Calculated properties

diamond cubic Si, boron-iron pair (B$_\text{Si}$–Fe$_\text{i}$), charge +1, spin 2, about Cs symmetry, nucleus: B with 4 Si at 2.10 to 2.17 Å and 1 Fe at 2.17 Å, part of the defect, 2.17 Å from the atom with the most spin by PBEsol on HSE06 geometries => isotropic ¹¹B hyperfine coupling a -2.67 MHz, axial ¹¹B hyperfine coupling b (A∥ = a + 2b) 0.47 MHz, quadrupole coupling eQVzz/h of ¹¹B -0.55 MHz, net spin on the atom (in its Voronoi cell) 0.094 electrons
layered hexagonal (held flat) GaN with La on 8.33% of the cation sites, stress-free, one quasi-random Ga44La4N48 cell by HSE06 on r²SCAN+rVV10 geometries (remark: this method missed its lab check) => computed band gap (counting any defect levels) 2.45 eV
aluminum vacancy on the aluminum-terminated (201) face of Al$_8$Mo$_3$ (C2/m), ideal cut, cell with β = 101° by RPBE (remark: not checked against measurements; its lowest form is 2 × Al vacancy plus Al adatom; another, rearranged cut of this plane is lower; this ideal face wouldn't be stable in equilibrium) => effective formation energy (against the bulk, stoichiometric crystal at 300 °C) -0.32 eV
amorphous InGaZnO$_4$ quenched at 3 K/ps, O atom (bonded to 1 In, 2 Ga and 1 Zn at 1.90 to 2.18 Å), undefected host, quenched structure no. 1 by LAK on r²SCAN geometries (remark: such values missed their lab check; a learned potential made the glass) => quadrupole coupling C_Q of ¹⁷O -2.40 MHz
reaction Ru(acac)2(CO)2* + O* → Ru(CH3C(O)CHC(CH2)O)(acac)(CO)2* + OH* on Ru(10-15), acac: acetylacetonate by optB88-vdW//rev-vdW-DF2 (remark: this method puts whole depositions too far uphill) => reaction energy (each species adsorbed separately) -1.55 eV
monoclinic Ga$_2$O$_3$, manganese interstitial migration, path: the lowest for long-range travel along one line, charge +3 by HSE06 (remark: a rival form or path lies close; not checked against measurements) => migration volume (positive if pressure raises the barrier) -1.4 Å³
dissociative electron capture by gaseous RuCl2(CO) to give RuCl(CO)⁻ and atomic chlorine by CCSD(T)//ωB97X-D3(BJ) (remark: not checked against measurements) => thermochemical threshold energy at 0 K 0.80 eV
the reaction Mo(NH)F3* + H* → Mo(NH)F2* + HF* on Mo/N-terminated β-Mo2N(001) by optB88-vdW//rev-vdW-DF2 (remark: the same calculation in rev-vdW-DF2 missed its lab check) => activation barrier from the separately adsorbed reactants 2.38 eV
wurtzite ZnO [P63mc], Nb on Zn's site, charge +3 by r2SCAN (remark: such values missed their lab check, which had only other elements) => initial-state Zn 2p binding-energy shift from the perfect crystal (mean over 3 atoms 3.2 Å from the defect's centre) 1.65 eV, initial-state Zn 2p binding-energy shift from the perfect crystal (mean over 7 atoms 3.4 Å from the defect's centre) 1.39 eV, initial-state Zn 2p binding-energy shift from the perfect crystal (one atom 5.4 Å from the defect's centre) 1.82 eV
F diffusion into the Si-terminated C54-TiSi$_2$(111) surface, axes a < b < c, the most weakly bound atom of an adsorbed layer of 4.4 F atoms/nm² (3 per cell), with the others left on the surface, from its most stable site up to 2.15 Å deep to that 2.15 to 4.3 Å deep by rev-vdW-DF2 (remark: not checked against measurements; the clean surface is partly reconstructed; a lower route may have been missed) => overall barrier (without zero-point energy) 0.38 eV, zero-point correction to the barrier -0.02 eV, rate prefactor (300 °C) 6.5e+12 s⁻¹
reaction WF$_2$Cl(g) + e⁻ → WF$_2$⁺(g) + Cl(g) + 2e⁻ by r²SCAN-D4//ωB97X-D3(BJ) (remark: not checked against measurements) => thermochemical threshold energy at 0 K 12.57 eV
reaction Mo((CH3)3CN)2(N(CH3)2)2(g) + 9 H2(g) → Mo(s) + 2 N2(g) + 12 CH4(g) by ωB97M(2) with measured sublimation enthalpies (remark: the same calculation in ωB97M-V missed its lab check) => reaction enthalpy at 298 K -8.40 eV
an isolated pair of neutral P and Mo atoms, lowest electronic state found by scalar-relativistic r²SCAN => energy of the next electron configuration found above the lowest (0.7 Å apart) 0.43 eV, energy of the next electron configuration found above the lowest (0.8 Å apart) 0.57 eV, energy of the next electron configuration found above the lowest (0.9 Å apart) 0.15 eV, energy of the next electron configuration found above the lowest (1 Å apart) 0.96 eV, energy of the next electron configuration found above the lowest (1.1 Å apart) 0.22 eV, energy of the next electron configuration found above the lowest (1.2 Å apart) 0.61 eV
bare Cu(111) vs. a-SiO$_2$ (4.1 OH/nm²), initial uptake of Hf(NO3)4 after the inhibitor bis(dimethylamino)dimethylsilane (100 Pa; a full layer wherever it stays), precursor pressure at the surface 10 Pa by transition-state theory on optB88-vdW//r²SCAN+rVV10 (no better than guessing on published processes) (remark: r2SCAN+rVV10 missed its lab check on sticking probabilities; first steps on ideal surfaces, not a film's selectivity; one patch of a glass that a learned potential made; the slab has a lower form; this approach missed its lab check on selectivity; uptake on Cu(111) may be too high; uptake on SiO2 is rough) => log10 of the uptake rate on Cu(111) over that on SiO2 (150 °C) 8.1, log10 of the uptake rate on Cu(111) over that on SiO2 (250 °C) 7.6, log10 of the uptake rate on Cu(111) over that on SiO2 (350 °C) 7.3
LuCoGa$_5$ [P4/mmm, #123], r²SCAN geometry by HSE06 => product ρλ of resistivity and mean free path (constant mean free path, along a) 13.7 ×10⁻¹⁶ Ω m², product ρλ of resistivity and mean free path (constant mean free path, along c) 26.4 ×10⁻¹⁶ Ω m², product ρλ of resistivity and mean free path (constant mean free path, from the conductivity's mean over directions) 16.3 ×10⁻¹⁶ Ω m²
HF-induced splitting of Si(GeH$_3$)$_2$F-GeH$_3$ (SiGe model cluster) at its Si–Ge bond under aqueous conditions, 3 additional explicit water molecules, 1 M etchant, associative mechanism by PBE0-D3(BJ)/SMD//B3LYP-D4 (remark: this method missed its lab check) => Gibbs energy of the reactant complex relative to the separated reactants (25 °C) 32.1 kJ/mol, Gibbs energy of the first transition state relative to the separated reactants (Si-F forms and 2 H transfers, 25 °C) 39.6 kJ/mol, Gibbs energy of the intermediate relative to the separated reactants (adduct, 25 °C) 34.3 kJ/mol, Gibbs energy of the second transition state relative to the separated reactants (Si-Ge breaks and H transfer, 25 °C) 85.3 kJ/mol, Gibbs energy of the product complex relative to the separated reactants (25 °C) -34.0 kJ/mol